First-principles data

formula	space group	case	theory	remark	result	measured
tetragonal indium monoantimonide	P4/nmm, no. 129	-	HSE06+D3(BJ)	-	wavenumber of the lowest-lying optical phonon at the Brillouin zone centre (negative if imaginary) 48.77 cm-1	-
orthorhombic ZrAuAgLi2S4	I222, no. 23	-	PBEsol	-	conduction-band effective mass 0.36 m_0	-
ω-columbium	P6/mmm, no. 191	-	r²SCAN	without LO-TO splitting	highest phonon wavenumber at q = 0 (without LO–TO splitting) 198 cm-1	-
orthorhombic ruthenium diboride	-	-	r²SCAN	-	average DOS within approximately ±0.2 eV of the Fermi level 0.192 states/eV per atom; Drude plasma energy ħω_p averaged over directions 3.649 eV; (ρλ)_avg over directions 19.64 10⁻¹⁶ Ω m²	-
tetragonal SnZn2AuLa	I4mm, no. 107	-	r²SCAN	without LO-TO splitting	highest phonon wavenumber at q = 0 (without LO–TO splitting) 176 cm-1	-
hexagonal V3N	P6322, no. 182	on the lattice of Co3N	PBEsol+SOC	-	average DOS within approximately ±0.2 eV of the Fermi level 0.984 states/eV per atom	-
tetragonal CdBeSi2P4	I-4, no. 82	-	PBEsol	-	conduction-band effective mass 0.34 m_0	-
orthorhombic SnSi3CGe3	Amm2, no. 38	-	HSE06	-	volume per atom 18.7 Å^3/atom	-
trigonal In2Au3Mg	P-3m1, no. 164	-	PBEsol	doubtful: it relaxed to a cell whose proportions differ from the given one's by over 8%	average DOS within approximately ±0.2 eV of the Fermi level 0.337 states/eV per atom; Drude plasma energy ħω_p averaged over directions 7.489 eV; unscreened plasma energy in the basal plane 7.455 eV; intraband plasma energy for polarisation parallel to the c axis 7.557 eV; (ρλ)_avg over directions 10.66 10⁻¹⁶ Ω m²; ab-plane ρ × λ 10.84 10⁻¹⁶ Ω m²	-
orthorhombic dicopper tin trisulfide	Imm2, no. 44	-1% biaxial strain in the (001) plane	PBEsol	-	wavenumber of the lowest-lying optical phonon at the Brillouin zone centre (negative if imaginary) 65.34 cm-1	-
rhombohedral Ag2LaAl	R-3m, no. 166	-	HSE06	-	calculated Eg 0.00 eV	-
hexagonal Ba3NP	P63/mmc, no. 194	-	PBEsol	without LO-TO splitting	highest phonon wavenumber at q = 0 (without LO–TO splitting) 470 cm-1	-
2H-SiC	P63mc	-1.6% uniaxial strain along [1-100]	PET-OMat-S (machine-learned potential)	-	direction-averaged lattice contribution to the thermal conductivity at 300 K 458.8 W m⁻¹ K⁻¹; κ_lat ⊥ c at 300 K 496.1 W m⁻¹ K⁻¹; κL,c(300 K) 384.4 W m⁻¹ K⁻¹; average lattice thermal conductivity of the isotopically pure crystal at 300 K 516.0 W m⁻¹ K⁻¹	SiC (4H, P63mc): thermal conductivity = 4.9 W/(cm K) (very high purity, lightly n-type); SiC (6H, P63mc): thermal conductivity = 490 W/(m K) (single crystal, in the basal plane, 300 K, n-type, N impurity 1e17 per cm3, longitudinal heat flow); unstrained SiC (4H, P63mc): thermal conductivity = 345 W/(m K) (single crystal, along c, 300 K, semi-insulating)
tetragonal Al2FeMn	P4/mmm, no. 123	+1% biaxial strain in the (100) plane	PBEsol+DMFT	-	largest local d moment surviving at long times in the paramagnet 2.296 Bohr magnetons; maximum short-time (τ = 0) d-shell moment 2.771 Bohr magnetons	-
triclinic Ta2La4Na2S11O	P1, no. 1	-	r²SCAN	-	E_form -2.01 eV per atom	-
CdI2-type SiS2	P-3m1	+3% biaxial strain in the (0001) plane, other dimensions held	BEEF-vdW	-	E(ε) − E(0) 22.12 meV/atom; half-trace of the in-plane stress tensor (compression negative) 5.746 GPa	-
rhombohedral Ga7P5As2	R3m, no. 160	-	SevenNet-l3i5+D3(BJ) (machine-learned potential)	-	wavenumber of the lowest-lying optical phonon at the Brillouin zone centre (negative if imaginary) 35.63 cm-1	-
cubic RuTi3	Fm-3m, no. 225	-	PBEsol	-	ΘD (elastic) 347.1 K	-
monoclinic Al3Cu6Sr2Ba	C2/m, no. 12	-	PBEsol	-	bulk modulus 57 GPa	-
Cd2HgZn3Se6	P3m1	on the lattice of Cd2HgZn3S6	revPBE0	-	calculated smallest direct gap 2.336 eV	-
cubic Cu5Sc	F-43m, no. 216	-	vdW-DF3-opt2	-	average DOS within approximately ±0.2 eV of the Fermi level 0.597 states/eV per atom	-
ferroelectric LiNbO3	R3c	+2% biaxial strain in the (0001) plane, other dimensions held	r²SCAN	-	wavenumber of the lowest-lying optical phonon at the Brillouin zone centre (negative if imaginary) 146.1 cm-1; direction-averaged optical dielectric constant 4.811; polarization-averaged long-wavelength refractive index 2.193; birefringence (ne − no) -0.085	unstrained LiNbO3 (R3c): electronic permittivity = 4.5 (single crystal, at 1060 nm, square of refractive index at 1.06 um), refractive index = 2.31 (average), size of the birefringence = 0.086 (single crystal, at 633 nm)
trigonal Mn3Mg3Se4Te2	P3m1, no. 156	-	CHGNet 0.3.0+D3(BJ) (machine-learned potential)	not the ground state	volume per atom 27.0 Å^3/atom	-
tetragonal ZnZrSc	P4/nmm, no. 129	-	LDA	-	average DOS within approximately ±0.2 eV of the Fermi level 0.883 states/eV per atom	-